[r2SCAN] tetragonal Nb5GaSn2 in #140, r2SCAN-optimized geometry: Fermi velocity averaged over the Fermi surface = 3.63 ×10⁵ m/s